H-WSTe/MoSe2 heterobilayer with AbA BaB stacking (top layer S-W-Te from the bottom up), sites lettered from the bottom, anions in capitals, strained to a common lattice by DFT-LDA (remark: not checked against measurements) → absolute VBM position (referenced to the vacuum above) -3.867 eV, CBM energy referenced to the top-surface vacuum level -3.317 eV
SiH(NMe2)3 adsorbed on Si0.5Ge0.5(100)-(2×1), with one H on each dimer atom, coverage 0.82 per nm², intact by r²SCAN+rVV10 (remark: one random arrangement of the alloy) → total Bader charge summed over the adsorbate atoms, net of nuclear charge -0.02 e, vacuum level shift upon adsorption 0.01 eV
Mo/o-Hf0.5Zr0.5O2/Mo stack in short circuit ((001)-oriented Pca2_1 film, (110)-oriented metal), 8 cation planes thick, ordered alloy, at -1% biaxial strain, bcc Mo strained to fit the film, abrupt single-domain model, polarization counted from cubic fluorite, planes counted from the interface that the polarization points away from by r²SCAN+rVV10 (remark: not checked against measurements) → DOS at the Fermi level in cation layer 1 0.076 per eV per cation, DOS at the Fermi level in cation layer 2 0.0049 per eV per cation, DOS at the Fermi level in cation layer 3 0.00022 per eV per cation, DOS at the Fermi level in cation layer 4 1.6e-05 per eV per cation, DOS at the Fermi level in cation layer 5 3.4e-05 per eV per cation, DOS at the Fermi level in cation layer 6 0.00046 per eV per cation
the gas-phase dissociative electron attachment e⁻ + SiMe3I → SiMe3 + I⁻ by PBE0-D3(BJ)//ωB97X-D3(BJ) (remark: not checked against measurements) → thermochemical onset at 0 K 0.52 eV